Calculated properties

With harmonic transition-state theory on r2SCAN+rVV10//rev-vdW-DF2, we obtain for *CH$_3$C → *CH$_2$C + *H over Ru(10$\bar{1}$5) (remark: the same calculation in rev-vdW-DF2 missed its lab check on barriers) a log10 of the forward rate constant in s⁻¹ (200 °C) of 8.5, a log10 of the forward rate constant in s⁻¹ (300 °C) of 9.1, a log10 of the forward rate constant in s⁻¹ (400 °C) of 9.6 and a log10 of the backward rate constant in s⁻¹ (300 °C, per site at unit coverages) of 3.8. Calculations on the conversion of surface-bound MoCl$_4$ and BH$_2$ into surface-bound MoCl$_3$ and BH$_2$Cl on Mo(110) with harmonic transition-state theory on r2SCAN+rVV10//rev-vdW-DF2 (remark: the same calculation in rev-vdW-DF2 missed its lab check on barriers; only an estimate, as no saddle converged) yield a log10 of the forward rate constant in s⁻¹ (200 °C, per site at unit coverages) of -1.7, a log10 of the forward rate constant in s⁻¹ (300 °C, per site at unit coverages) of 0.9, a log10 of the forward rate constant in s⁻¹ (400 °C, per site at unit coverages) of 2.7 and a log10 of the backward rate constant in s⁻¹ (300 °C, per site at unit coverages) of 13.1. With harmonic transition-state theory on optB88-vdW//rev-vdW-DF2, we obtain for *CCHCH$_2$CHCCH$_2$CH$_2$CO → *CCHCH$_2$CHCCHCH$_2$CO + *H over Ir(111) (remark: the same calculation in rev-vdW-DF2 missed its lab check on barriers) a log10 of the forward rate constant in s⁻¹ (200 °C) of 3.2, a log10 of the forward rate constant in s⁻¹ (300 °C) of 5.0, a log10 of the forward rate constant in s⁻¹ (400 °C) of 6.2 and a log10 of the backward rate constant in s⁻¹ (300 °C, per site at unit coverages) of 3.7. Calculations on the reaction Rh(CH2CHCH2)3* → Rh(CH2CHCH2)2(CH2CHCH)* + H* on Rh(111) precovered with 3.2 CH2CHCH2 per nm² (1.57 nm² cell) with harmonic transition-state theory on rev-vdW-DF2 (remark: this method missed its lab check on clean surfaces' barriers; may be too fast, as any rise to the separated fragments isn't counted) yield a log10 of the forward rate constant in s⁻¹ (200 °C) of 4.6, a log10 of the forward rate constant in s⁻¹ (300 °C) of 6.0, a log10 of the forward rate constant in s⁻¹ (400 °C) of 7.1 and a log10 of the reaction probability per collision from the gas (300 °C, if the layer doesn't block it) of -7.9.